Calculated properties

With DD-r²SCANH with spin-orbit coupling, we obtain for KYCd2Te4 [P-3m1] a DD-r²SCANH Eg(min. direct) − Eg(fundamental) of 0.03 eV.
With DD-r²SCANH with spin-orbit coupling, we obtain for copper(I) sulfide [Pn-3m] a DD-r²SCANH Eg(min. direct) − Eg(fundamental) of 0.00 eV.
Calculations on SiI2 [R-3m] with DD-r²SCANH with spin-orbit coupling yield a DD-r²SCANH Eg(min. direct) − Eg(fundamental) of 0.06 eV.
With DD-r²SCANH with spin-orbit coupling, we obtain for TlInGaI3 [P21/m] a DD-r²SCANH Eg(min. direct) − Eg(fundamental) of 0.18 eV.
With DD-r²SCANH, we obtain for MgAlB6 [Cmce] a DD-r²SCANH Eg(min. direct) − Eg(fundamental) of 0.18 eV.
With DD-r²SCANH with spin-orbit coupling, we obtain for Cs2Ag2Cu2TaVTe8 [P1] a DD-r²SCANH Eg(min. direct) − Eg(fundamental) of 0.12 eV.
With DD-r²SCANH with spin-orbit coupling, we obtain for ScSbO4 [I41md] a DD-r²SCANH Eg(min. direct) − Eg(fundamental) of 0.00 eV.
Calculations on lithium niobate [Pna21] with DD-r²SCANH with spin-orbit coupling yield a DD-r²SCANH Eg(min. direct) − Eg(fundamental) of 0.02 eV.
With DD-r²SCANH with spin-orbit coupling, we obtain for 2H-molybdenum diselenide a DD-r²SCANH Eg(min. direct) − Eg(fundamental) of 0.40 eV.
With DD-r²SCANH with spin-orbit coupling, we obtain for K2SnSi3O9·H2O [P212121] a DD-r²SCANH Eg(min. direct) − Eg(fundamental) of 0.00 eV.
Calculations on Al5BO5 [R3] with DD-r²SCANH yield a DD-r²SCANH Eg(min. direct) − Eg(fundamental) of 0.07 eV.
With DD-r²SCANH with spin-orbit coupling, we obtain for CsTlIn2O4 [I-4] a DD-r²SCANH Eg(min. direct) − Eg(fundamental) of 0.29 eV.
With DD-r²SCANH with spin-orbit coupling, we obtain for lithium indium diselenide [Fd-3m] a DD-r²SCANH Eg(min. direct) − Eg(fundamental) of 0.10 eV.
With DD-r²SCANH with spin-orbit coupling, we obtain for chalcopyrite magnesium silicon arsenide [I-42d] a DD-r²SCANH Eg(min. direct) − Eg(fundamental) of 0.00 eV.
With DD-r²SCANH with spin-orbit coupling, we obtain for BiGaO3 [Pc] a DD-r²SCANH Eg(min. direct) − Eg(fundamental) of 0.59 eV.
With DD-r²SCANH, we obtain for TbInF4 [Cm] (remark: 4f levels left out) a DD-r²SCANH Eg(min. direct) − Eg(fundamental) of 0.31 eV.
With DD-r²SCANH with spin-orbit coupling, we obtain for CaHgTi2O6 [P42/nmc] a DD-r²SCANH Eg(min. direct) − Eg(fundamental) of 0.00 eV.
Calculations on LiGaTi2O6 [Cm] with DD-r²SCANH with spin-orbit coupling yield a DD-r²SCANH Eg(min. direct) − Eg(fundamental) of 0.41 eV.
With DD-r²SCANH with spin-orbit coupling, we obtain for Zn2HfSe4 [I-4] a DD-r²SCANH Eg(min. direct) − Eg(fundamental) of 0.28 eV.
Calculations on KTlGa2Te3 [C2/m] with DD-r²SCANH with spin-orbit coupling yield a DD-r²SCANH Eg(min. direct) − Eg(fundamental) of 0.19 eV.
Calculations on Ga3Mo4Se10S [P3] with DD-r²SCANH with spin-orbit coupling yield a DD-r²SCANH Eg(min. direct) − Eg(fundamental) of 0.25 eV.
With DD-r²SCANH with spin-orbit coupling, we obtain for InPSe2S2 [C2/m] a DD-r²SCANH Eg(min. direct) − Eg(fundamental) of 0.15 eV.
Calculations on GaO [Imm2] with DD-r²SCANH with spin-orbit coupling yield a DD-r²SCANH Eg(min. direct) − Eg(fundamental) of 0.00 eV.
Calculations on Mg2HgZn2Se5 [I-4m2] with DD-r²SCANH with spin-orbit coupling yield a DD-r²SCANH Eg(min. direct) − Eg(fundamental) of 0.00 eV.